mBJ run on MgLaAgP2 (space group P3m1) finished: calculated minimum direct band gap = 1.845 eV